Calculated properties

We ran SevenNet-0 (machine-learned potential) on CaAs2 (Cmcm, no. 63) (remark: doubtful: it relaxed to a cell whose proportions differ from the given one's by over 8%) and found that its energy relative to the P21/m structure is 29.21 meV/atom.

When CaSnS2 (P4/mmm, no. 123) is calculated with DFT-PBEsol (remark: doubtful), the energy relative to the P21/m structure is -22.81 meV/atom.